Ga2AgPtCa [P4/nmm]; r2SCAN; calculated fundamental gap including spin–orbit effects: 0.00 eV